ωB97M-V//r²SCAN+rVV10 run on non-crystalline SiO2 with 4.1 surface OH groups per square nanometer, reaction O-H* + Hf(OtBu)4 → O-Hf(OtBu)3* + tBuOH (Hf(OtBu)4 = tetrakis(tert-butoxo)hafnium) at a full inhibitor layer of bis(dimethylamino)dimethylsilane (bound by SiMe2(NMe2)2 + H* → SiC4H12N* + C2H7N; 2.1 per nm²), 1.45 nm² cell (remark: not checked against measurements; one patch of a glass that a learned potential made; the slab has a lower form) finished: E_TS − E(separated reactants) = 0.24 eV, reaction energy from the separated reactants to the adsorbed products = -0.62 eV, reaction energy to the fully separated products, referenced to the separated reactants = -0.17 eV